[r2SCAN] InCu3BaS4 [Ama2]: magnetic moment per atom = 0.00 Bohr magnetons per atom
[r2SCAN] La2SbAsTe [P4/nmm]: magnetic moment per atom = 0.00 Bohr magnetons per atom
[r²SCAN+rVV10] BaRbSb [P6_3/mmc]: magnetic moment per atom = 0.00 Bohr magnetons per atom
[PBE] InPtDy [P-62m] (remark: 4f moments left out): magnetic moment per atom = 0.00 Bohr magnetons per atom